tetragonal CoCu$_{2}$Pd$_{9}$ [P4/mmm] was studied in r²SCAN, where its shortest Pd–Cu bond length equals 2.71 Å, its shortest Co–Pd bond length equals 2.72 Å and its distance between nearest palladium atoms equals 2.72 Å.
monoclinic As$_{4}$Hf$_{2}$Ni$_{2}$Pd$_{2}$Ti [Pm] was studied in r²SCAN, where its shortest Ni–As bond length equals 2.34 Å, its shortest Pd–As bond length equals 2.49 Å, its shortest Ti–As bond length equals 2.54 Å and its shortest Hf–As bond length equals 2.71 Å.
orthorhombic CuGaTi$_{4}$ [Cmmm] was studied in r²SCAN, where its shortest Ti–Cu bond length equals 2.72 Å and its shortest Ti–Ga bond length equals 2.72 Å.
Within r²SCAN, orthorhombic Au$_{3}$Mg$_{2}$Pt$_{3}$ [Pmmm] is found to have a shortest Mg–Pt bond length of 2.78 Å, a shortest Mg–Au bond length of 2.79 Å, a shortest Pt–Au bond length of 2.82 Å and a distance between nearest gold atoms of 2.83 Å.